DFT (r2SCAN) gives La2MoO6 in C2/c a B_0 of 97 GPa. DFT (r2SCAN) predicts that Ba2CaB2S6 in C2/m has a ΔE_hull of 31 meV/atom, a cohesive energy of 4.92 eV/atom and a density ρ of 3.30 g cm⁻³. DFT (r2SCAN) gives TlFeC3O4N in P213 an enthalpy of formation of -0.56 eV/atom. DFT (r2SCAN) predicts that Fe5Ga in Cmmm has a zz component of the Ga electric-field-gradient tensor in its principal axis system of 2.99 ×10²¹ V/m², a (V_xx − V_yy)/V_zz at the Ga site of 0.46, an abs(C_Q) for Ga of 12.4 MHz and a highest nuclear quadrupole resonance frequency of gallium of 6.40 MHz. r2SCAN+rVV10 gives BaCu2Sb4 in Fddd a DOS at E_F with SOC of 0.29 per eV per atom. DFT (r2SCAN) gives Sc3Mg2In in P-3m1 a max. atomic-sphere spin moment m_s of 0.20 μ_B. r2SCAN+rVV10 gives Ba2CeNpS6 in P21/c a saturation magnetisation μ_0M_s of 0.13 T. DFT (r2SCAN) gives LaPd2Al2 in P4/nmm a zz component of the La electric-field-gradient tensor in its principal axis system of 4.00 ×10²¹ V/m², a (V_xx − V_yy)/V_zz at the La site of 0.00, an abs(C_Q) for La of 19.9 MHz and a highest nuclear quadrupole resonance frequency of lanthanum of 4.27 MHz. DFT (r2SCAN) gives La4Ag3In in R-3m a modulus of rigidity (G) of 14.9 GPa, a modulus of elasticity in tension of 40.9 GPa, a ν of 0.37, a density ρ of 7.21 g cm⁻³, a bulk modulus under hydrostatic loading of 52.9 GPa and a Ranganathan–Ostoja-Starzewski anisotropy index of 1.7. DFT (r2SCAN) predicts that Ti6IrPd in Pm-3 has a magnetic moment of 0.11 μB/atom. DFT (r2SCAN) predicts that HfPdAu in I4mm has a real part ε_1 of the complex permittivity for 633 nm light of 11 and a dielectric loss factor ε″ at 633 nm wavelength of 7.2. r2SCAN shifted to the HSE06 gap predicts that Na2GeOSe2 in Cmc21 has a refractive index for 589 nm light polarised parallel to the a-axis of 2.31, a RI at 589 nm (along b) of 1.99 and an index of refraction along c at a wavelength of 589 nm of 1.95.